First-principles data

1. Ge2 Lu2 O7 (C2/m): r2SCAN magnetization M 0.00 Bohr magnetons per atom
2. CaHfF6 (Fm-3m): r2SCAN magnetization M 0.00 Bohr magnetons per atom
3. TmMgS2 (Fd-3m): r2SCAN (remark: 4f moments left out) magnetization M 0.00 Bohr magnetons per atom
4. H2 S1 Sc2 (P-3m1): r2SCAN magnetization M 0.00 Bohr magnetons per atom